Computed values

| formula | symmetry | method | result |
|---|---|---|---|
| Ba5Pd4As4 | Immm, no. 71 | r2SCAN | energy above competing phases 2 meV/atom; states at Fermi level 0.24 per eV per atom |
| Ba2CuAs | R-3m, no. 166 | r2SCAN | energy above competing phases 222 meV/atom |
| KAlPH | P3m1, no. 156 | r2SCAN+rVV10 | energy above competing phases 7 meV/atom |
| sodium hexafluoroplumbate(IV) (Na2PbF6) | Immm, no. 71 | r2SCAN+rVV10 | energy above competing phases 10 meV/atom |
| potassium pentafluorotellurate(IV) (KTeF5) | Pnma, no. 62 | r2SCAN | energy above competing phases -39 meV/atom |
| Ir3Zn | I4/mmm, no. 139 | r2SCAN | energy above competing phases 41 meV/atom; states at Fermi level 0.50 per eV per atom |
| Ca2YAcNi8 | R3m, no. 160 | r2SCAN | energy above competing phases 43 meV/atom; states at Fermi level 0.91 per eV per atom |
| La2O2(SO4) | C2/c | r2SCAN | energy above competing phases -121 meV/atom |
| disodium molybdate (Na2MoO4) | C2/c, no. 15 | r2SCAN | energy above competing phases 26 meV/atom |
| Hf2Nb3C4 | C2/m | r2SCAN | energy above competing phases 11 meV/atom |
| Be4TeSe3 | R3m, no. 160 | vdW-DF-cx | energy above competing phases 35 meV/atom |
| Cs7BiTe | Amm2, no. 38 | rev-vdW-DF2 | energy above competing phases 48 meV/atom; states at Fermi level 0.40 per eV per atom |
| TiCuAl4 | P4/nmm, no. 129 | r2SCAN | energy above competing phases 2 meV/atom; states at Fermi level 0.21 per eV per atom |
| LaThN2 | I41/amd | r2SCAN | energy above competing phases 25 meV/atom; states at Fermi level 0.31 per eV per atom |
| sodium orthophosphate (Na3PO4) | R3c, no. 161 | r2SCAN | energy above competing phases 29 meV/atom |
| MgPtBi | F-43m, no. 216 | r2SCAN | energy above competing phases 7 meV/atom |
| RaBeSe2 | C2/c, no. 15 | r2SCAN+rVV10 | energy above competing phases 32 meV/atom |
| InRh3V4O16 | P2/m, no. 10 | r2SCAN | energy above competing phases 6 meV/atom |
| Li2TeO4 | P2/c | r2SCAN | energy above competing phases 6 meV/atom |
| germanous oxide (GeO) | P21/c, no. 14 | vdW-DF3-opt2 | energy above competing phases 34 meV/atom |
| HfSnO4 | Pnc2, no. 30 | r2SCAN | energy above competing phases 36 meV/atom |
| BaNiP | Pnma | r2SCAN | energy above competing phases 59 meV/atom; states at Fermi level 0.56 per eV per atom |
| Zn3S2Cl2 | Cm, no. 8 | r2SCAN | energy above competing phases 63 meV/atom |
| ZrNiSi | F-43m | r2SCAN | energy above competing phases 60 meV/atom |